DFT results

## trigonal Se
DFT (PBEsol) results
theoretical band gap: 0.90 eV
experiment: band gap = 1.77 eV (hexagonal)

## In2SeS, sheet, +2.4% uniaxial strain along a shortest lattice vector
PBE+D3 results
theoretical band gap: 1.38 eV